crystal  space group  theory  remark  theoretical E$_{gap}$ [eV]
Cu$_5$InGe  P4/mmm  DFT (r2SCAN)  -  0.0
Na$_3$Pr$_2$TbTe$_6$  C2/m  r2SCAN+rVV10  4f levels left out  1.4
SrGdF$_5$  C2/c  hybrid DFT (HSE06)  -  9.3
CZTS (Cu$_2$ZnSnS$_4$)  I$\bar{4}$  hybrid DFT (HSE06)  -  1.3
La$_7$Co$_2$In$_2$  Cmmm  DFT (r2SCAN)  -  0.0
lithium tartrate (C$_4$H$_4$Li$_2$O$_6$)  C2  hybrid DFT (HSE06)  -  6.3
Rb2PaPuSe4  P2/m  r2SCAN+rVV10  -  0.0
TiTaNb$_4$  C2/m  DFT (r2SCAN)  -  0.0
CsK$_2$AsF$_6$  P2$_1$/c  DFT (r2SCAN)  -  4.9
B$_3$AsO$_6$  C2/c  DFT (r2SCAN)  -  4.6
USr2P3  C2/m, no. 12  hybrid DFT (HSE06)  -  1.5
ScNbC$_2$  R$\bar{3}$m  hybrid DFT (HSE06)  -  0.0
K$_2$CoO$_2$  P2$_1$/c  hybrid DFT (HSE06)  -  3.6
Ag$_5$PaS$_5$  C2/m  DFT (r2SCAN)  -  0.8
Ag$_4$ClF$_3$  Pmmn  hybrid DFT (HSE06)  -  1.4
SrYAuS$_3$  P2$_1$/m  DFT (r2SCAN)  -  0.3
C$_{40}$H$_{24}$N$_6$O$_8$Zn$_2$  P$\bar{1}$  hybrid DFT (HSE06)  -  3.6
Sn3TeS8  R-3m  hybrid DFT (HSE06)  -  1.0
Li8Sb2Po  Immm  hybrid DFT (HSE06)  -  1.4
Y2ZnSi2  P4/mbm  DFT (r2SCAN)  -  0.0
FeNi$_2$CuN  P4/mmm  hybrid DFT (HSE06)  -  0.0
Sr3Sc2(SeO3)6  R-3c  DFT (r2SCAN)  -  4.5
TbZnPO  R$\bar{3}$m  hybrid DFT (HSE06)  4f levels left out  2.0
C$_7$H$_6$CuN$_4$  Cmcm  hybrid DFT (HSE06)  -  3.8